Within the study of a defect (r²SCAN, against HSE06's band edges), hydrogen in an interstitial position ($\mathrm{H_{i}}$) in TaCu$_{2}$AgTe$_{2}$S$_{2}$ (space group P222) is found to have a defect formation energy at mid-gap under the most favorable growth conditions of 2.05 eV.
Hydrogen in an interstitial position ($\mathrm{H_{i}}$) in HgBe$_{4}$Po$_{4}$Te (space group I$\bar{4}$) was studied in the study of a defect (r²SCAN, against HSE06's band edges), where its defect formation energy at mid-gap under the most favorable growth conditions equals 1.31 eV.
F on the O site in monoclinic Al$_2$HfMg$_2$Na$_6$O$_{12}$Sn (space group #5) was studied in the study of a defect (r²SCAN, against HSE06's band edges, with one trapped carrier's self-interaction removed), where its defect formation energy at mid-gap under the most favorable growth conditions equals 0.41 eV.
Within the study of a defect (r²SCAN+rVV10, against HSE06's band edges), hydrogen in an interstitial position ($\mathrm{H_{i}}$) in zinc-blende beryllium telluride is found to have a defect formation energy at mid-gap under the most favorable growth conditions of 1.94 eV.